Calculated properties

- HfSiO4 (I41/amd), Al on Si's site next to a vacancy of O, charge 0, spin 1/2, about Cs symmetry, nucleus: Hf with 7 O at 2.05 to 2.24 Å, 3.64 Å from the atom with the most spin: DFT-HSE06 (remark: the isotropic part lacks core polarization) isotropic ¹⁷⁷Hf hyperfine coupling a 76.2 MHz, axial ¹⁷⁷Hf hyperfine coupling b (A∥ = a + 2b) 8.99 MHz
- O vacancy near the interface of SiO2 on 4H-SiC, polar (0001)/(000-1) faces, depth 2.6 Å from interface 1 into amorphous SiO2, 4H-SiC Si face (0001): DFT-r2SCAN (remark: one site in one model; the same calculation in HSE06 missed its lab check) transition level above valence band of 4H-SiC (+2/0) 0.24 eV
- VN (P-6m2), Ga migration by the vacancy mechanism, on N's site, paired with a vacancy of N: DFT-r2SCAN (remark: a structure wasn't relaxed in its final electronic state) Bader charge of Ga (in the lowest state) -0.60 e, magnetic moment of Ga (in the lowest state) 0 μB, relaxation volume (in the lowest state) 13.5 Å³, shortest Ga-V distance (in the lowest state) 2.21 Å, shortest Ga-N distance (in the lowest state) 2.76 Å
- pristine amorphous InGaZnO4 surface, etch step *In + *OH + HF(g) → *In-F + H2O(g) (HF turning OH into H2O, with its F going to In; once the site has reacted with 1 HF), A = 1.16 nm² per surface cell: ωB97M-V//r2SCAN+rVV10 (remark: not checked against measurements; a higher saddle may lie on the way; one patch of a glass that a learned potential made) overall barrier (largest rise from any state to a later one, desorption included) 0.40 eV
- surface reaction cyclo[C(CH3)(SiH)CHCHCHCH](ads) → cyclo[C(CH3)(Si)CHCHCHCH](ads) + H(ads) on ScSi(010) with Sc/Si termination (cell with c < a < b): harmonic transition-state theory on r2SCAN+rVV10//rev-vdW-DF2 (remark: the same calculation in rev-vdW-DF2 missed its lab check on barriers) log10 of the forward rate constant in s⁻¹ (200 °C) 9.0, log10 of the forward rate constant in s⁻¹ (300 °C) 9.8, log10 of the forward rate constant in s⁻¹ (400 °C) 10.4, log10 of the backward rate constant in s⁻¹ (300 °C, per site at unit coverages) 7.8
- single palladium atom on the (0001) face of zinc: DFT-PBEsol (remark: the same calculation in r2SCAN+rVV10 missed its lab check on barriers) hopping diffusion barrier in the easiest direction 0.049 eV
- exchange reaction ZrCl4(g) + BBr3(g) → ZrBrCl3(g) + BBr2Cl(g): PW6B95-D3(BJ)//ωB97X-D3(BJ) (remark: not checked against measurements) reaction enthalpy at 298 K -11.3 kJ/mol
- monoclinic zirconia, Nb-N pair (NbZr–NO), charge -1, spin 1/2, on the O site with 4 Zr at a mean 2.21 Å, about C1 symmetry, nucleus: O with 2 Zr at 2.03 to 2.07 Å and 1 Nb at 2.12 Å, 2.12 Å from the atom with the most spin: PBEsol on HSE06 geometries isotropic ¹⁷O hyperfine coupling a 2.33 MHz, axial ¹⁷O hyperfine coupling b (A∥ = a + 2b) -1.61 MHz, quadrupole coupling eQVzz/h of ¹⁷O 0.90 MHz, net spin on the atom (in its Voronoi cell) 0.018 electrons